| Formula | Symmetry | System | Functional | Remark | Result |
|---|---|---|---|---|---|
| TeS2 | #5 | at 1 GPa | HSE06 hybrid DFT | - | calculated direct gap Eg,dir 2.059 eV |
| Au4SnSb | #123 | - | GGA-PBEsol | without LO-TO splitting | highest optical phonon frequency at Γ 157 1/cm |